Simulation summary

With ωB97M-V//PBE0-D3(BJ), we obtain for the gas-phase reaction BiMe2(OH) → BiMe2 + OH (remark: not checked against measurements) a bond strength as the dissociation enthalpy at T = 298 K of 302.7 kJ/mol, a reaction Gibbs energy, Δ_rG, at T = 298 K and p = 1 bar of 260 kJ/mol, a reaction Gibbs energy, Δ_rG, at T = 500 K and p = 1 bar of 231 kJ/mol and a reaction Gibbs energy, Δ_rG, at T = 700 K and p = 1 bar of 202 kJ/mol.